{"formula": "Bi_3 adsorbed on pristine β-Si₃N₄(0001)", "case": "lowest heaped or upright form", "xc": "r2SCAN+rVV10", "remark": "the surface is metastable, as it has a lower form", "d_min(Bi-Bi) in the cluster [Å]": 3.07, "shortest distance to a surface N atom [Å]": 2.30, "cluster net charge from Bader analysis [e]": 1.03, "sum of the Hirshfeld spin moments of the cluster atoms [Bohr magnetons]": 0.9, "energy to detach the cluster from the support with its shape held frozen (positive if bound) [eV]": 4.80}
{"formula": "a 6-atom Bi cluster on Ir(111)", "case": "lowest heaped or upright form", "xc": "r2SCAN+rVV10", "d_min(Bi-Bi) in the cluster [Å]": 2.74, "shortest distance to a surface Ir atom [Å]": 2.64, "cluster net charge from Bader analysis [e]": 1.84, "sum of the Hirshfeld spin moments of the cluster atoms [Bohr magnetons]": 0.0, "energy to detach the cluster from the support with its shape held frozen (positive if bound) [eV]": 10.57}
{"formula": "Bi6/MoS₂ monolayer, freestanding, with 1 in 16 top S atoms vacant", "case": "lowest flat-lying form", "xc": "r2SCAN+rVV10", "remark": "the flat form isn't level", "d_min(Bi-Bi) in the cluster [Å]": 2.86, "shortest distance to a surface S atom [Å]": 2.86, "cluster net charge from Bader analysis [e]": 0.86, "sum of the Hirshfeld spin moments of the cluster atoms [Bohr magnetons]": 0.7, "energy to detach the cluster from the support with its shape held frozen (positive if bound) [eV]": 1.89}